Computed values

the gas-phase dissociation HfH2F → HfHF + H by r2SCAN-D4//ωB97X-D3(BJ) (remark: not checked against measurements; a structure keeps a stray imaginary mode) -> bond dissociation energy at 0 K 3.25 eV
the gas-phase dissociation Ru(NH3) → Ru + NH3 by PBE0-D3(BJ)//ωB97X-D3(BJ) (remark: not checked against measurements; a ground state's spin is unsure; an atom's spin-orbit lowering may be too small) -> bond dissociation energy at 0 K 0.41 eV